crystal, space group, system, method, remark, result
antiferrodistortive strontium titanium trioxide, -, "substitutional rhenium on the titanium site (Re_Ti), charge +1, spin 1, about C1 symmetry, nucleus: O with 2 Ti at 1.88 to 2.03 Å and 2 Sr at 2.74 Å, 4.37 Å from the atom with the most spin, mean of 2 alike", r2SCAN on HSE06 geometries, some of the distortion may be the host's own, ¹⁷O quadrupolar coupling constant CQ -0.77 MHz; net spin within the atom's Voronoi cell 0.007 electrons
S_N at an interfacial N dangling bond with three Ga back-bonds in Si3N4 on the polar faces of GaN, -, "N-face GaN(000-1)/Si3N4, interface no. 2, 1.0 Å on the GaN side", r2SCAN, one site in one model; a metastable level in HSE06; the carrier is trapped on other atoms nearby; the same calculation in HSE06 missed its lab check, (+1/0) charge transition level above the VBM of GaN 0.40 eV
"thermal ALD of MoSi2 on Si-terminated hexagonal MoSi2(10-11) from MoBr4, then Si3H8", -, "doses: 10 Pa for 2 s then 100 Pa for 10 s, with 5 s purges", a mean-field microkinetic model on r2SCAN+rVV10//rev-vdW-DF2 (worse than guessing on published processes), "this model missed its lab check; growth from the precursor alone may be false; some by-products' volatility is assumed; saturation is unsure, as dense layers rebuild the surface; self-limited growth; the amount may depend on the film's assumed reach", net Mo deposition per ALD cycle at 300 °C 4.2 atoms/nm²; net Si deposition per ALD cycle at 300 °C 8.3 atoms/nm²
reaction Al(dmap)I2* → AlI2* + dmap* on Al/Cu-terminated η2-CuAl(001) (axes b < c < a), -, dmap: 1-dimethylamino-2-propoxide, optB88-vdW//rev-vdW-DF2, the same calculation in rev-vdW-DF2 missed its lab check, transition-state energy relative to the adsorbed reactant 0.81 eV; transition-state energy relative to the gas-phase reactant -1.76 eV
"initially bare Ru(10-10), after adsorbing 6.5 S per nm²", -, "reaction 1/2 S2(g) → S(surface), 0.92 nm² cell", RPBE//r2SCAN+rVV10, r2SCAN+rVV10 missed its lab check; r2SCAN+rVV10's magnetism here may be an artefact, mean differential reaction energy over the range from zero to this coverage -2.79 eV; interval-averaged reaction energy (coverage from 4.4/nm² to the current coverage) -2.41 eV
polar orthorhombic hafnium(IV) oxide, Pca21, "substitutional scandium on the hafnium site (Sc_Hf), charge 0, spin 1/2, about C1 symmetry, nucleus: O with 3 Hf at 2.04 to 2.16 Å, 2.74 Å from the atom with the most spin", PBEsol on HSE06 geometries, "a lower, rearranged state exists; the electron may be partly the host's own", ¹⁷O A_iso -3.46 MHz; anisotropic part b of the ¹⁷O hyperfine interaction (A∥ = a_iso + 2b) -5.10 MHz; ¹⁷O quadrupolar coupling constant CQ 2.01 MHz; net spin within the atom's Voronoi cell 0.031 electrons
β-Si3N4(0001) terminated with 6.0 NH2 and 6.0 NH groups per nm², -, "reaction N-Si(NCO)3* + NH3 → N-Si(NCO)2(NH2)* + HNCO (co-reactant's ligand exchange; following N-H* + Si(NCO)4 → N-Si(NCO)3* + HNCO; the grafted Si is bonded to one NH of the surface), 1.50 nm² supercell", HSE06-D3(BJ)//r2SCAN+rVV10, r2SCAN+rVV10 missed its lab check on barriers; a higher saddle may lie on the way; other bonds change too, "overall barrier height including desorption, max(Ej − Ei) over all states i and later states j 0.75 eV"
gaseous P(NH2)(NHtBu)2, -, name: aminobis(tert-butylamino)phosphine, binary-encounter-Bethe (BEB) theory on G0W0 levels//ωB97X-D3(BJ), this method missed its lab check, maximum total electron-impact ionization cross section 35.6 Å²